ZrMn₂P₂ (100) (I4/mmm, #139), 7.6 Å film / DFT-PBEsol (remark: doubtful) / work function φ: 4.5 eV
Rh₅Sn₃ (Cmmm, #65), rhodium-site platinum (next to 6 Rh and 6 Sn), 1 in 20 / DFT-HSE06 / mean density of states in a window of roughly ±0.4 eV centred on EF: 0.331 states/eV per atom
ZrSi2O6 (C2/c), (001) surface, 10.2 Å film / N12-SX / computed band-gap energy: 5.5 eV
Ni3Sn-type Mn₃Sn, tin-site indium, 1 in 6 / DFT-PBEsol (remark: doubtful) / net μ_spin per cell: 29.44 μ_B
BaCa2P2 (P-3m1), (10-11) surface, 10.8 Å film / DFT-r2SCAN / computed band-gap energy: 1.7 eV
orthorhombic barium disilicide / r²SCANh / computed largest gap near EF: 1.463 eV / computed energy gap between occupied and unoccupied states: 1.463 eV; vs measured: band gap = 1.3 eV (orthorhombic, BaSi2 type, 300 K, indirect; one of two listed values)
indium diiodide (001) (Pnna, #52), 11.0 Å film / DFT-HSE06 / E_vac − E_CBM: 3.7 eV
cesium tetrabromogallate (100) (Pnma, #62), 12.2 Å film / DFT-PBEsol / E_vac − E_CBM: 3.4 eV
PdAl₂ (Fm-3m, #225), palladium-site iron, 1 in 16 / DFT-PBEsol (remark: doubtful) / energy of substitution: 1.8 eV
InHS (P-1, #2), sulfur-site arsenic, 1 in 8 / r²SCAN+D3(BJ) / energy of substitution: 2.2 eV
LaYAuZn (F-43m, #216), gold-site copper, 1 in 8 / DFT-r2SCAN / mean density of states in a window of roughly ±0.4 eV centred on EF: 0.801 states/eV per atom
BaSr₂Zn, (110)-cut slab, about 8 Å thick (on the ordered crystal's own axes), with K for the outermost Ba / DFT-HSE06 / computed band-gap energy: 0.0 eV
Ti5VPd3 (Fmm2) / DFT-r2SCAN / atomic volume: 16 A^3/atom
Rb₂TcBr₂I₄ (110) (C2/m, #12), 12.3 Å film / MACE-MPA-0 (machine-learned potential) / surface energy σ: 0.0 J/m2
Nb₂Ir₂In (100) (P4/mbm, #127), 11.5 Å film / PBEsol+DMFT / maximum long-time d-shell magnetic moment in the paramagnetic phase: 0.310 μ_B / largest instantaneous d-shell magnetic moment: 1.769 μ_B / ratio of the quasiparticle effective mass to the band mass: 1.130
MnAlGe (Pnma), neutral Mn-on-Ge antisite, 24-atom cell, from the pure elements / DFT-r2SCAN (remark: doubtful: the cells may be in different spin or electronic states, so their differences needn't come from the stated change) / defect formation energy: 1.0 eV